Calculated properties

| Crystal | Space group | System | Theory | Remark | Result |
|---|---|---|---|---|---|
| Ba4Nb2O9 | P63/m | interstitial F | DFT (r2SCAN) | - | relaxation volume of one F interstitial -12.5 Å3; change in the cell's net magnetic moment due to a single fluorine interstitial 1 μB |
| ordered MgSe0.8S0.2 | Immm | - | hybrid DFT (HSE06) | - | theoretical bandgap 2.7 eV |
| Sc4SbS3 | P63/mmc | - | r2SCAN+rVV10 | - | formation energy from the elements -1.9 eV per atom |
| YRbS4 | P4/nbm | - | r2SCAN+rVV10 | - | atomic volume 24 Å³/atom |
| AlCdAgTe3 | I-42d | neutral missing Cd atom (VCd), cadmium chemical potential at its upper limit | r2SCAN+rVV10 | - | E_f 2.2 eV |
| K2Te3 (potassium tritelluride) | Cmc2_1 | - | r2SCAN+rVV10 | - | formation energy from the elements -0.8 eV per atom |
| FeMnSi2 | P2_1 | - | DFT (r2SCAN) | - | G-modulus 119 GPa; Young's modulus 295 GPa |
| SrCu2O2 | I41/amd | (100) surface | r2SCAN+rVV10 | may be polar | specific surface energy 1.1 J/m2 |
| parkerite-type Bi2Rh3Se2 | - | - | DFT (r2SCAN) | - | G-modulus 26 GPa; Young's modulus 68 GPa |
| rhombohedral AlPd | - | (14-50) slab | r2SCAN+rVV10 | - | specific surface energy 1.9 J/m2 |
| Ta2Si (ditantalum silicide) | Fddd | (130) slab | DFT (r2SCAN) | - | E_vac − E_F 4.5 eV |
| AgPt5Se8 | F-43m | - | DFT (r2SCAN) | - | magnetization M 0.0 μB per atom |